DFT results

Compound & System & Theory & Remark & Quadrupole coupling C_Q of ¹⁷O [MHz] & Field-gradient asymmetry η \\
\hline
amorphous InGaZnO$_4$ with a low mass density of 5.53 g cm⁻³ & O atom (neighbours Ga at 1.81 Å (which has 5 O), Zn at 1.93 Å (4 O), Zn at 1.96 Å (4 O); 3.48 Å from the defect) at an O vacancy holding one H (charge +1; as H on metal; the missing O was bonded to 1 Ga and 3 Zn; nearest metals Ga at 1.9 Å, Zn at 2.1 Å, Zn at 2.7 Å, Zn at 3.3 Å and Zn at 3.4 Å) & r2SCAN & such values missed their lab check; a learned potential made the glass & -3.52 & 0.85 \\